{"formula": "BiScO4", "sg": "P2/c", "xc": "DD-RSH-CAM with spin-orbit coupling", "theoretical band gap Eg [eV]": 3.47}